DFT results

rhombohedral ZnInAsTe (No. 160), element: Te
functional: r2SCAN, initial state alone
mean Te 3d5/2 core-electron binding energy (CEBE) neglecting final-state effects: 571.48 eV
initial-state ΔE_B of Te 3d5/2 (max − min over sites): 0.00 eV